DFT results

compound & space group & case & method & conduction band minimum below the vacuum level [eV] \\
\hline
cadmium metastannate(001) & C2/m, #12 & 21.6 Å film & DFT-PBE & 6.31 \\